Within an optimally tuned hybrid with spin-orbit coupling, Bi2 O10 Se3 (#15) is found to have a theoretical E_g of 5.16 eV.
MgZnSi2P4 (I-4) was studied in r2SCAN+rVV10, where its total magnetic moment per atom equals 0.00 μ_B/atom.
chalcopyrite LiInTe2 (I-42d) was studied in r2SCAN+rVV10 for the defects, against the other code's G0W0 band edges, where its n-type doping limit below the G0W0 CBM equals 0.24 eV.
Within r2SCANh, Ba5 Bi1 Ir4 O18 (#1) (remark: the magnetic order is undecided) is found to have a maximum atomic magnetic moment μ_max of 1.02 μB, a magnetization of 0.03 T and a lowest energy among non-FM spin configurations, referenced to FM of -48 meV per magnetic atom.
Within r²SCAN, Co3 Fe3 Ga2 (#47) is found to have an E_f of -0.16 eV per atom.
Within DD-r2SCANH with spin-orbit coupling, K2 Se2 Te1 (#36) is found to have a theoretical E_g of 1.43 eV.
CuCrHfSe4 (Imma) was studied in r²SCAN, where its modulus of rigidity equals 33 GPa and its modulus of elasticity in tension equals 86 GPa.
La2 O12 W3 (#15) was studied in r²SCAN, where its V/N equals 15.2 Å^3/atom.
A-site-ordered perovskite LaCu3Cr4O12 was studied in r2SCAN+U, where its V/N equals 9.8 Å^3/atom.
In2AlP3 (Cc) (carriers: holes) was studied in HSE06 with spin-orbit coupling where it matters, averaged at 300 K, over all directions, where its HSE06 mean hole effective mass m_h* equals 0.61 m_e.
Within r2SCAN+rVV10, Ga6Se7 (P21/m) is found to have a crystal density of 5.47 g/cm³, an energy above the lowest-energy combination of other phases of 172 meV per atom and a cohesive energy of 3.37 eV per atom.
Hf1 P1 (#187) was studied in r2SCAN+rVV10, where its maximum atomic magnetic moment μ_max equals 0.29 μB, its magnetization equals 0.24 T, its spin polarization ratio at the Fermi energy (absolute value) equals 5 % and its lowest energy among non-FM spin configurations, referenced to FM equals 8 meV per magnetic atom.
the (010) Ca3 Mo1 O6 surface (#14) was studied in r²SCAN, where its surface energy equals 1.04 J m⁻².
Within HSEsol, Bi8 Ga15 P8 Ru1 (#1) is found to have a theoretical E_g of 0.00 eV.
Within r²SCAN, the (31-1) Au2 Cu1 Pd8 surface (#12) is found to have a surface energy of 1.60 J m⁻².
Within HSE06, as a correction to r2SCAN, the (001) scheelite-type HfGeO4 surface is found to have an electron affinity χ calculated with HSE06 of 2.61 eV and a HSE06 depth of the valence band maximum below the vacuum level of 8.85 eV.
Within the study of a defect (r2SCAN, against HSE06's band edges), the point defect Cu_{i} in Bi3 O6 Sc1 (#148) is found to have a ΔH_f of the defect at E_F = E_VBM + E_g/2 in its most favorable growth limit of 1.58 eV and a ΔE_f of the interstitial (E_F at mid-gap, μ of the pure element) of 1.58 eV.
Bi1 O4 Zr1 (#2) was studied in r2SCAN+rVV10, where its V/N equals 13.1 Å^3/atom.
Within r²SCAN, Ga5 Na2 Pt3 (#72) is found to have an E_f of -0.56 eV per atom.
Within r²SCAN, ε-Cu15Si4 is found to have a modulus of rigidity of 63 GPa and a modulus of elasticity in tension of 168 GPa.
Cu1 Ga1 S1 Te1 (#9) was studied in the study of doping limits (r2SCAN+rVV10, against HSE06's band edges), where its lowest Fermi level attainable by p-type doping, referenced to the VBM equals -0.25 eV and its n-type Fermi-level pinning position below the conduction band edge equals 0.74 eV.
Within HSE06+D3, In1 Se3 Si1 (#148) is found to have a theoretical E_g (direct) of 2.25 eV, a theoretical energy gap including spin-orbit interaction of 1.73 eV, a crystal density of 5.36 g/cm³ and an energy above the lowest-energy combination of other phases of -59 meV per atom.
Within r²SCAN, the (01-1) Cu1 Ni3 O6 surface (#2) is found to have a surface energy of 1.18 J m⁻².
Within r²SCAN, the (211) ordered ZnSe0.875S0.125 surface (#216) is found to have a surface energy of 0.72 J m⁻².